Formula	Space group	Case	Functional	Remark	Result
CoNiSi2	-	(010) film, about 12 Å thick (on the ordered crystal's own axes)	PW91	-	electronic density of states near the Fermi level (within about 0.2 eV) 0.487 states/eV per atom
orthorhombic AuCuSn8 intermetallic	No. 21	(010) slab, 5.8 Å film	DFT (r2SCAN)	-	computed band-gap energy 0.00 eV
trigonal PtNiAl3 intermetallic	No. 156	-	DFT (r2SCAN)	-	formation energy per atom -0.86 eV/atom
trigonal Ge2C3Si3	No. 156	-	SevenNet-0 (machine-learned potential)	doubtful: the cell and its end members may not have kept one structure	alloy formation enthalpy from the P3m1 parent compounds Ge5Si3 and C5Si3 51.48 meV/atom